Relaxed structures from a DFT study of these cases:
- Pt on Si's site with added H near the interface of SiO2 on Si(001)
- Pt on Si's site near the interface of SiO2 on Si(001)

They can include metastable forms and reference structures, such as a clean host or a free molecule. Learned potentials proposed many of the starting structures, and made any amorphous part.

A periodic cell (H7O86PtSi165, charge -2, net moment 1 μB), relaxed in r2SCAN:
259
Lattice="12.1738 0 0 0 12.1738 0 -0.3008 0.1299 29.8115" pbc="T T T"
O 5.957 6.091 0.09
Si 9.336 11.259 0.132
O 3.793 1.41 0.198
Si 2.445 8.966 0.405
Si 2.245 0.936 0.542
O 10.393 10.096 0.488
Si 4.471 5.569 0.634
Si 11.714 7.692 0.641
Si 7.091 10.584 0.635
Si 5.274 1.941 0.686
Si 11.886 3.928 0.73
Si 7.444 6.635 0.67
Si 9.54 3.3 0.897
O 9.859 0.319 1.023
Si 2.298 10.999 1.682
Si 3.495 7.354 1.821
Si 6.088 0.102 1.923
Si 1.094 2.451 1.944
Si 7.18 8.604 1.933
Si 10.887 9.443 1.937
Si 8.39 4.983 2.036
Si 12.079 5.884 1.988
Si 4.803 3.753 2.062
Si 9.638 1.415 2.228
Si 4.143 11.586 3.147
Si 5.297 8.029 3.24
Si 0.487 10.442 3.171
Si 2.894 3.166 3.31
Si 1.739 6.665 3.264
Si 9.012 9.112 3.338
Si 7.775 0.713 3.437
Si 6.616 4.305 3.412
Si 10.221 5.578 3.392
Si 11.558 1.808 3.452
Si 1.092 8.574 4.55
Si 3.51 1.247 4.563
Si 5.958 6.199 4.643
Si 4.711 9.827 4.625
Si 10.846 3.701 4.699
Si 2.333 4.94 4.724
Si 8.405 10.983 4.673
Si 12.091 12.136 4.731
Si 7.169 2.503 4.794
Si 9.618 7.365 4.77
Si 1.745 0.643 6.025
Si 5.29 1.863 6.028
Si 4.165 5.559 6.044
Si 11.487 8.001 6.03
Si 2.892 9.185 5.982
Si 6.546 10.398 6.007
Si 9.029 3.097 6.083
Si 0.487 4.336 6.055
Si 7.76 6.756 6.064
Si 10.22 11.584 6.054
Si 5.93 0.044 7.386
Si 9.623 1.255 7.409
Si 1.105 2.486 7.381
Si 4.73 3.707 7.388
Si 8.387 4.923 7.42
Si 12.062 6.165 7.402
Si 3.519 7.38 7.387
Si 7.143 8.586 7.397
Si 10.841 9.79 7.431
Si 2.319 11.001 7.389
Si 7.76 0.672 8.739
Si 8.977 9.173 8.748
Si 11.448 1.891 8.751
Si 2.912 3.124 8.759
Si 6.55 4.304 8.764
Si 10.225 5.551 8.754
Si 1.708 6.756 8.766
Si 5.337 7.969 8.775
Si 0.497 10.437 8.774
Si 4.123 11.601 8.774
Si 12.067 0.104 10.139
Si 3.515 1.29 10.11
Si 7.157 2.489 10.128
Si 10.863 3.727 10.118
Si 2.319 4.933 10.148
Si 5.916 6.118 10.139
Si 9.563 7.345 10.114
Si 1.085 8.59 10.104
Si 4.717 9.781 10.143
Si 8.377 11.019 10.084
Si 9.002 3.133 11.445
Si 11.403 7.965 11.41
Si 10.201 11.644 11.433
Si 1.708 0.747 11.524
Si 5.319 1.898 11.5
Si 0.5 4.359 11.518
Si 7.748 6.709 11.497
Si 2.908 9.112 11.497
Si 6.561 10.421 11.46
Si 4.105 5.563 11.557
Si 10.799 9.801 12.747
Si 2.298 11.005 12.744
Si 5.954 0.072 12.841
Si 9.607 1.31 12.779
Si -0.07 6.236 12.803
Si 7.133 8.576 12.792
Si 4.677 3.695 12.907
Si 8.352 4.875 12.896
Si 1.135 2.574 12.969
Si 3.357 7.308 12.98
Si 10.288 5.55 14.082
Si 5.29 7.998 14.136
Si 8.962 9.207 14.097
Si 0.475 10.377 14.065
Si 4.101 11.562 14.134
Si 7.797 0.766 14.172
Si 11.399 1.883 14.183
Si 6.497 4.256 14.268
Pt 1.616 6.548 14.406
Si 2.96 3.133 14.457
H 0.396 6.074 15.365
Si 9.728 7.411 15.394
Si 1.092 8.588 15.438
Si 8.373 11.07 15.428
Si -0.152 12.158 15.439
Si 10.736 3.701 15.519
Si 6.002 6.228 15.466
Si 3.547 1.115 15.617
Si 4.735 9.792 15.56
Si 7.063 2.417 15.741
Si 2.629 5.026 15.913
O 11.934 3.761 16.645
Si 7.955 6.636 16.628
Si 6.435 10.934 16.741
Si 1.741 0.16 16.807
Si 11.354 8.435 16.757
Si 2.77 9.415 16.829
Si 10.278 11.337 16.771
Si 8.782 3.592 16.856
Si 5.503 1.023 16.967
Si 4.523 5.601 17.146
O 8.254 5.117 17.181
O 10.718 9.846 17.32
Si 0.969 4.537 17.445
O 2.279 10.888 17.399
O 7.783 7.655 17.899
H 5.188 4.532 17.96
H 10.022 12.201 17.955
O 1.229 0.974 18.13
O 11.653 7.594 18.125
O 3.054 8.443 18.154
O 6.931 10.222 18.16
O 9.221 3.109 18.372
O 1.407 3.557 18.697
Si 11.963 6.122 18.708
Si 4.189 7.382 18.663
Si 7.033 8.743 18.807
O 10.511 5.408 18.96
O 5.52 8.238 19.061
Si 4.748 1.219 19.226
Si 1.701 2.071 19.205
O 3.293 1.921 19.446
Si 9.752 4.111 19.536
O 4.612 11.884 19.874
O 0.521 6.341 20.141
O 5.756 2.082 20.171
O 3.76 6.774 20.152
O 7.872 8.844 20.191
O 10.808 3.284 20.422
O 8.517 4.643 20.433
H 2.272 11.053 20.487
O 0.853 1.809 20.57
O 6.138 5.739 20.749
Si 3.596 11.336 21.034
O 8.107 1.514 21.13
H 2.451 7.981 21.144
O 10.65 0.789 21.233
Si 11.582 2.124 21.204
O 8.706 11.154 21.16
Si 4.764 6.346 21.361
Si 6.637 2.048 21.516
Si 7.345 4.945 21.473
Si 8.133 9.692 21.532
Si 0.571 6.937 21.621
Si 9.147 0.423 21.7
O 4.193 9.991 21.709
O 1.75 8.026 21.805
O 11.347 7.648 22.018
O 6.777 3.553 22.09
O 3.473 0.289 22.2
O 4.064 5.198 22.264
O 5.135 7.633 22.265
O 6.736 9.798 22.333
O 9.213 9.023 22.513
O 0.768 5.667 22.618
Si 5.263 9.204 22.609
O 5.949 1.117 22.669
O 11.791 2.656 22.723
O 7.822 5.864 22.73
Si 4.409 1.126 23.202
O 3.92 2.661 23.157
O 9.984 4.565 23.205
Si 10.425 8.226 23.191
O 9.023 0.501 23.319
Si 3.908 4.217 23.537
Si 8.976 5.659 23.842
Si 11.023 3.512 23.851
Si 1.098 5.305 24.142
O 9.785 7.032 24.095
O 2.484 4.505 24.235
O 11.31 9.149 24.199
O 5.001 9.412 24.208
O 11.32 0.235 24.452
Si 9.872 0.935 24.61
O 4.289 0.462 24.69
O -0.063 4.326 24.732
O 5.06 4.507 24.651
O 10.123 2.523 24.76
O 1.728 11.995 24.948
O 1.179 6.664 25.002
O 8.386 5.133 25.248
O 4.792 7.044 25.151
Si 5.441 8.49 25.466
O 7.069 8.474 25.614
Si 0.248 12.149 25.588
Si 3.117 12.28 25.749
Si 4.942 5.597 25.842
Si 11.196 9.369 25.807
O 9.115 0.461 25.934
O 9.603 9.42 26.079
O -0.217 10.738 26.277
Si 1.137 7.371 26.449
O 0.331 1.307 26.549
O 2.274 8.524 26.489
O 11.878 8.123 26.605
Si 8.087 9.267 26.607
O 2.924 1.391 26.729
Si 7.751 5.079 26.727
O 3.674 5.206 26.745
O 6.272 5.726 26.741
O 3.332 11.004 26.716
O 7.472 10.759 26.781
O 4.827 8.967 26.895
O 7.474 3.552 27.168
Si 8.282 12.101 27.186
Si 3.329 9.481 27.254
Si 1.565 1.918 27.451
O 1.744 3.54 27.61
O 1.392 6.202 27.563
O 7.259 1.039 27.739
O 8.72 5.892 27.746
Si 2.475 4.996 27.797
O 8.177 8.493 28.02
Si 7.273 2.52 28.391
O 9.304 11.729 28.377
Si 8.726 7.164 28.791
O 3.001 9.397 28.837
O 1.261 1.203 28.873
H -0.192 4.303 29.131
O 5.872 2.618 29.215
H 6.022 10.504 29.189
O 8.54 2.798 29.347
O 3.155 5.164 29.258
O 10.256 7.433 29.319
O 0.648 8.474 29.808

A periodic cell (H7O86PtSi165, charge -3), relaxed in r2SCAN:
259
Lattice="12.1738 0 0 0 12.1738 0 -0.3008 0.1299 29.8115" pbc="T T T"
O 5.975 6.077 0.08
Si 9.366 11.252 0.13
O 3.812 1.403 0.184
Si 2.456 8.954 0.409
Si 2.266 0.931 0.546
O 10.436 10.101 0.48
Si 4.487 5.563 0.635
Si 11.733 7.678 0.636
Si 7.124 10.576 0.644
Si 5.286 1.936 0.694
Si 11.916 3.92 0.733
Si 7.458 6.625 0.676
Si 9.566 3.298 0.885
O 9.888 0.328 0.995
Si 2.331 10.992 1.681
Si 3.525 7.352 1.823
Si 6.121 0.099 1.925
Si 1.135 2.451 1.945
Si 7.211 8.595 1.936
Si 10.923 9.434 1.93
Si 8.427 4.978 2.036
Si 12.121 5.877 1.986
Si 4.831 3.751 2.069
Si 9.679 1.416 2.214
Si 4.182 11.577 3.147
Si 5.332 8.02 3.244
Si 0.526 10.428 3.167
Si 2.932 3.156 3.317
Si 1.775 6.659 3.264
Si 9.051 9.101 3.329
Si 7.823 0.709 3.428
Si 11.6 1.799 3.444
Si 6.656 4.302 3.413
Si 10.265 5.567 3.388
Si 3.564 1.24 4.566
Si 6.011 6.199 4.648
Si 1.144 8.568 4.55
Si 4.763 9.822 4.63
Si 10.907 3.694 4.69
Si 2.389 4.937 4.729
Si 8.457 10.975 4.656
Si -0.024 12.13 4.723
Si 7.228 2.499 4.791
Si 9.676 7.36 4.764
Si 1.803 0.632 6.029
Si 5.353 1.858 6.029
Si 11.545 7.992 6.031
Si 2.947 9.178 5.989
Si 6.609 10.392 6.004
Si 10.28 11.57 6.037
Si 9.096 3.091 6.075
Si 0.548 4.327 6.057
Si 4.223 5.554 6.053
Si 7.823 6.755 6.065
Si 6.006 0.042 7.385
Si 9.707 1.243 7.388
Si 1.181 2.48 7.379
Si 4.806 3.703 7.393
Si 8.467 4.921 7.413
Si -0.038 6.158 7.402
Si 3.587 7.38 7.396
Si 7.223 8.592 7.404
Si 10.91 9.786 7.428
Si 2.384 10.993 7.394
Si 7.856 0.664 8.721
Si 11.523 1.877 8.735
Si 2.988 3.121 8.761
Si 6.641 4.297 8.758
Si 10.303 5.542 8.752
Si 1.778 6.751 8.774
Si 5.417 7.97 8.771
Si 9.061 9.178 8.764
Si 0.561 10.426 8.78
Si 4.197 11.596 8.767
Si -0.029 0.101 10.138
Si 3.599 1.283 10.109
Si 7.282 2.478 10.112
Si 10.957 3.714 10.103
Si 6.012 6.119 10.125
Si 9.662 7.342 10.115
Si 1.154 8.582 10.119
Si 4.801 9.785 10.142
Si 8.476 11.04 10.101
Si 2.404 4.928 10.154
Si 11.487 7.94 11.447
Si 1.786 0.735 11.522
Si 5.446 1.871 11.454
Si 9.116 3.124 11.458
Si 0.581 4.351 11.518
Si 4.21 5.563 11.543
Si 7.85 6.707 11.486
Si 2.991 9.11 11.493
Si 6.651 10.432 11.457
Si 10.297 11.674 11.474
Si 2.378 10.996 12.749
Si 4.846 3.674 12.827
Si 0.058 6.202 12.832
Si 7.241 8.582 12.766
Si 10.884 9.806 12.759
Si 6.052 0.077 12.852
Si 9.742 1.349 12.863
Si 8.478 4.884 12.887
Si 1.246 2.573 12.96
Si 3.457 7.303 12.964
Si 10.397 5.547 14.104
Si 5.402 8.009 14.095
Si 9.038 9.23 14.108
Si 0.556 10.374 14.081
Si 4.186 11.555 14.134
Si 7.891 0.775 14.209
Si 6.625 4.25 14.238
Si 11.555 1.948 14.293
Si 3.154 3.075 14.333
Pt 1.76 6.533 14.41
H 0.634 5.97 15.445
Si 6.141 6.241 15.399
Si 9.831 7.432 15.38
Si 1.173 8.56 15.421
Si 4.838 9.778 15.533
Si 8.435 11.075 15.483
Si -0.06 12.149 15.463
Si 3.613 1.105 15.614
Si 10.939 3.808 15.651
Si 2.867 4.971 15.72
Si 7.164 2.446 15.766
Si 8.059 6.654 16.6
Si 11.45 8.425 16.761
Si 2.874 9.346 16.765
Si 6.466 10.966 16.784
Si 10.37 11.324 16.794
Si 1.836 12.246 16.833
Si 8.914 3.617 16.884
O 1.938 4.235 16.893
Si 5.528 1.091 17.006
Si 4.685 5.573 17.068
O 8.367 5.143 17.174
O 10.818 9.833 17.345
Si 0.403 4.297 17.369
O 2.441 10.816 17.364
H 5.37 4.51 17.877
O 7.828 7.689 17.855
H 10.126 12.183 17.986
O 11.675 7.535 18.123
O 3.139 8.365 18.086
O 6.904 10.222 18.209
O 1.3 0.68 18.258
O 9.259 3.131 18.43
O 0.486 3.136 18.542
Si 4.258 7.304 18.607
Si 11.828 6.053 18.732
Si 7.056 8.724 18.803
O 5.57 8.159 19.089
Si 4.501 1.429 19.185
Si 1.443 1.996 19.157
O 10.352 5.498 19.167
O 3.062 2.251 19.281
Si 9.668 4.119 19.648
O 4.259 12.095 19.808
O 0.514 6.207 20.109
O 3.736 6.695 20.072
O 5.509 2.203 20.22
O 7.912 8.823 20.18
O 8.366 4.551 20.49
O 0.753 1.746 20.62
O 10.71 3.336 20.588
H 2.14 10.92 20.59
O 6.066 5.726 20.825
H 2.42 7.866 20.976
Si 3.449 11.386 21.033
O 7.916 1.482 21.08
O 10.506 0.818 21.227
O 8.602 11.161 21.206
Si 11.492 2.113 21.261
Si 4.666 6.337 21.355
Si 6.465 2.048 21.507
Si 8.133 9.655 21.535
Si 7.24 4.902 21.554
Si 0.573 6.854 21.574
Si 9.004 0.457 21.697
O 1.774 7.93 21.692
O 4.282 10.141 21.658
O 11.373 7.605 21.993
O 3.276 0.314 22.221
O 6.656 3.515 22.172
O 4.961 7.668 22.218
O 3.958 5.205 22.278
O 6.754 9.655 22.366
O 9.275 9.032 22.476
O 5.798 1.056 22.619
O 0.761 5.621 22.618
Si 5.219 9.218 22.577
O 11.745 2.588 22.796
O 7.763 5.825 22.786
Si 4.277 1.111 23.195
O 3.841 2.662 23.177
O 9.953 4.538 23.209
Si 10.453 8.199 23.163
O 8.919 0.602 23.316
Si 3.847 4.219 23.553
Si 10.981 3.494 23.888
Si 8.96 5.641 23.853
O 9.778 7.016 24.056
Si 1.058 5.296 24.158
O 11.331 9.109 24.191
O 4.946 9.416 24.178
O 2.442 4.501 24.292
O 11.228 0.23 24.469
Si 9.791 0.956 24.619
O 5.025 4.51 24.639
O 4.209 0.432 24.674
O 10.074 2.534 24.821
O -0.108 4.328 24.752
O 1.648 11.997 24.941
O 1.124 6.67 24.995
O 4.776 7.043 25.139
O 8.409 5.128 25.276
Si 5.406 8.501 25.436
O 7.034 8.484 25.586
Si 0.174 12.153 25.595
Si 3.041 12.266 25.741
Si 4.93 5.598 25.837
Si 11.168 9.352 25.793
O 9.027 0.452 25.925
O 9.569 9.408 26.023
O 11.904 10.73 26.274
Si 1.102 7.361 26.453
O 2.243 8.509 26.486
O 0.281 1.304 26.567
O 11.844 8.116 26.615
Si 8.065 9.247 26.589
O 2.875 1.385 26.71
Si 7.745 5.057 26.74
O 6.271 5.716 26.72
O 3.259 10.994 26.707
O 3.67 5.212 26.752
O 7.446 10.731 26.805
O 4.796 8.983 26.862
O 7.454 3.526 27.157
Si 3.297 9.472 27.246
Si 8.25 12.078 27.206
Si 1.532 1.914 27.458
O 1.736 3.535 27.61
O 1.375 6.186 27.553
O 7.239 1.015 27.779
Si 2.47 4.991 27.803
O 8.713 5.85 27.772
O 8.188 8.448 27.982
Si 7.271 2.511 28.402
O 9.31 11.708 28.363
Si 8.737 7.142 28.795
O 3.004 9.379 28.831
O 1.263 1.192 28.88
H -0.162 4.296 29.134
O 5.872 2.631 29.221
H 6.059 10.496 29.195
O 8.547 2.802 29.335
O 3.155 5.167 29.259
O 10.269 7.419 29.311
O 0.665 8.459 29.791

A periodic cell (H7O86PtSi165, charge +2, net moment 1 μB), relaxed in r2SCAN:
259
Lattice="12.1738 0 0 0 12.1738 0 -0.3008 0.1299 29.8115" pbc="T T T"
O 0.96 8.337 0.012
O 5.968 6.082 0.107
Si 9.36 11.261 0.104
O 3.806 1.411 0.224
Si 2.456 8.963 0.392
Si 2.255 0.946 0.525
O 10.405 10.086 0.477
Si 4.479 5.567 0.626
Si 11.719 7.685 0.625
Si 7.111 10.584 0.617
Si 5.29 1.944 0.686
Si 11.897 3.927 0.721
Si 7.46 6.63 0.661
Si 9.549 3.294 0.885
O 9.888 0.302 1.023
Si 2.316 11.001 1.687
Si 3.515 7.356 1.831
Si 6.11 0.094 1.921
Si 7.198 8.606 1.925
Si 10.895 9.443 1.924
Si 1.104 2.457 1.95
Si 8.408 4.977 2.033
Si 12.095 5.879 1.996
Si 4.817 3.755 2.075
Si 9.656 1.403 2.213
Si 4.169 11.581 3.139
Si 5.324 8.025 3.236
Si 0.506 10.43 3.156
Si 2.912 3.158 3.308
Si 1.759 6.657 3.256
Si 9.029 9.106 3.332
Si 7.797 0.703 3.43
Si 11.57 1.803 3.447
Si 6.638 4.299 3.412
Si 10.236 5.567 3.389
Si 3.542 1.238 4.565
Si 5.984 6.193 4.647
Si 1.117 8.567 4.55
Si 4.743 9.821 4.626
Si 10.865 3.693 4.706
Si 2.353 4.93 4.727
Si 8.434 10.979 4.676
Si 12.116 12.126 4.721
Si 7.199 2.492 4.793
Si 9.639 7.357 4.766
Si 1.769 0.632 6.01
Si 5.322 1.855 6.023
Si 4.191 5.545 6.039
Si 11.51 7.99 6.019
Si 2.924 9.177 5.972
Si 6.579 10.389 6.009
Si 10.253 11.585 6.049
Si 9.049 3.091 6.09
Si 0.508 4.327 6.05
Si 7.789 6.751 6.068
Si 5.973 0.038 7.384
Si 9.665 1.254 7.418
Si 1.135 2.473 7.372
Si 4.766 3.694 7.388
Si 8.411 4.92 7.431
Si 12.087 6.155 7.398
Si 3.554 7.37 7.38
Si 7.18 8.577 7.41
Si 10.866 9.777 7.418
Si 2.349 10.99 7.377
Si 7.807 0.658 8.736
Si 2.947 3.094 8.741
Si 1.74 6.748 8.748
Si 0.518 10.431 8.746
Si 11.494 1.897 8.762
Si 6.576 4.29 8.777
Si 10.259 5.542 8.758
Si 5.368 7.95 8.781
Si 9.018 9.174 8.759
Si 4.155 11.594 8.751
Si -0.081 0.08 10.124
Si 3.56 1.268 10.099
Si 7.228 2.476 10.123
Si 10.906 3.738 10.142
Si 2.363 4.916 10.111
Si 9.59 7.33 10.114
Si 1.102 8.58 10.073
Si 4.759 9.777 10.123
Si 8.41 11.013 10.102
Si 5.96 6.11 10.164
Si 11.428 7.991 11.408
Si 10.232 11.669 11.445
Si 1.741 0.7 11.486
Si 5.395 1.849 11.457
Si 9.064 3.123 11.471
Si 0.589 4.35 11.524
Si 7.8 6.69 11.524
Si 2.91 9.143 11.451
Si 6.584 10.397 11.467
Si 4.126 5.481 11.563
Si 10.774 9.801 12.74
Si 9.675 1.322 12.831
Si 0.018 6.281 12.8
Si 7.12 8.538 12.796
Si 2.317 10.983 12.759
Si 5.995 12.222 12.838
Si 1.207 2.522 12.915
Si 4.822 3.627 12.878
Si 8.477 4.881 12.922
Si 3.42 7.342 12.891
Si 0.46 10.346 14.047
Si 8.94 9.209 14.104
Si 4.147 11.504 14.128
Si 7.835 0.743 14.174
Si 11.508 1.92 14.21
Si 10.421 5.559 14.189
Si 5.31 7.927 14.211
Si 3.092 2.927 14.329
Si 6.612 4.22 14.296
Pt 1.774 6.474 14.335
Si 1.067 8.461 15.334
Si 9.665 7.407 15.403
Si -0.101 12.165 15.422
Si 5.974 6.122 15.525
Si 8.37 11.059 15.451
Si 10.948 3.736 15.635
Si 4.788 9.758 15.567
Si 3.611 1.006 15.658
Si 2.699 4.765 15.74
Si 7.162 2.383 15.762
Si 7.935 6.583 16.683
Si 2.815 9.238 16.74
Si 10.298 11.411 16.727
Si 11.259 8.432 16.77
Si 6.451 10.921 16.806
Si 1.774 12.182 16.826
Si 8.908 3.551 16.899
Si 0.787 4.123 16.901
Si 5.553 1.036 17.026
O 8.332 5.067 17.156
Si 4.468 5.41 17.172
H 1.151 6.386 17.209
O 10.832 9.93 17.207
O 2.196 10.657 17.271
O 0.623 5.717 17.691
H 5.125 4.292 17.913
H 10.06 12.247 17.932
O 7.834 7.602 17.951
O 3.006 8.213 18.028
O 1.31 0.668 18.241
O 6.926 10.158 18.189
O 0.938 3.253 18.265
O 11.451 7.771 18.263
O 9.256 3.075 18.428
Si 4.164 7.234 18.662
Si 7.014 8.675 18.84
O 10.518 5.357 18.898
Si 11.754 6.347 18.901
O 5.491 8.131 18.922
Si 1.581 2.006 19.094
Si 4.607 1.337 19.221
O 3.189 2.181 19.235
Si 9.721 4.107 19.595
O 4.317 12.005 19.794
O 5.616 2.133 20.204
O 0.454 6.389 20.211
O 3.731 6.726 20.162
O 7.795 8.795 20.242
O 8.48 4.717 20.4
O 0.801 1.894 20.501
O 10.794 3.378 20.511
H 2.129 11.017 20.61
O 6.107 5.748 20.774
O 8.01 1.458 21.051
O 8.715 11.129 21.126
Si 3.467 11.388 21.064
O 10.592 0.841 21.156
Si 11.549 2.151 21.224
H 2.469 7.977 21.197
Si 4.742 6.359 21.407
Si 6.575 2.039 21.508
Si 7.323 4.957 21.494
Si 8.108 9.694 21.559
Si 9.103 0.424 21.654
Si 0.565 6.977 21.726
O 4.205 10.086 21.678
O 1.746 8.065 21.828
O 6.793 3.539 22.069
O 11.334 7.678 22.065
O 3.384 0.363 22.2
O 5.091 7.706 22.211
O 4.047 5.238 22.329
O 6.717 9.849 22.349
O 9.185 9.019 22.532
Si 5.234 9.268 22.608
O 5.892 1.107 22.652
O 11.785 2.631 22.746
O 0.783 5.678 22.654
O 7.817 5.864 22.74
Si 4.361 1.149 23.216
O 3.91 2.694 23.172
O 9.986 4.571 23.203
Si 10.395 8.247 23.244
O 9.006 0.535 23.266
Si 3.894 4.237 23.595
Si 11.004 3.503 23.868
Si 8.973 5.654 23.857
O 9.768 7.033 24.119
Si 1.08 5.303 24.194
O 11.289 9.167 24.235
O 4.962 9.435 24.202
O 2.471 4.517 24.293
O 11.279 0.234 24.462
Si 9.83 0.933 24.592
O 4.252 0.459 24.684
O -0.081 4.312 24.748
O 5.056 4.511 24.694
O 10.083 2.521 24.756
O 1.129 6.67 25.036
O 1.692 12.008 24.955
O 4.802 7.054 25.135
O 8.377 5.117 25.25
Si 5.426 8.51 25.456
O 7.054 8.5 25.598
Si 0.214 12.168 25.601
Si 3.083 0.114 25.753
Si 11.175 9.396 25.846
O 9.038 0.448 25.89
Si 4.947 5.625 25.867
O 9.58 9.443 26.099
O -0.244 10.766 26.311
Si 1.109 7.389 26.481
O 2.252 8.534 26.499
O 0.305 1.334 26.554
O 11.856 8.149 26.647
Si 8.064 9.271 26.614
O 2.905 1.409 26.724
Si 7.748 5.075 26.73
O 3.306 11.019 26.726
O 3.675 5.261 26.776
O 6.281 5.752 26.761
O 7.439 10.752 26.827
O 4.812 8.978 26.885
O 7.458 3.551 27.169
Si 3.317 9.492 27.245
Si 8.26 12.098 27.181
Si 1.549 1.944 27.439
O 1.738 3.564 27.611
O 1.379 6.224 27.598
O 7.251 1.034 27.766
Si 2.467 5.019 27.807
O 8.736 5.869 27.751
O 8.164 8.471 28.016
Si 7.274 2.522 28.389
O 9.317 11.743 28.356
Si 8.734 7.15 28.773
O 3.009 9.399 28.841
O 1.263 1.232 28.875
H -0.163 4.298 29.129
O 5.882 2.634 29.234
H 6.015 10.494 29.192
O 8.546 2.801 29.345
O 3.144 5.163 29.28
O 10.261 7.42 29.322
